First-principles data

r²SCAN gives intermetallic Zr2Fe2Ga [P4/mbm, tetragonal] a fractional change in magnetic moment per fractional change in volume of 1.15 and a bulk modulus (K) of 114 GPa.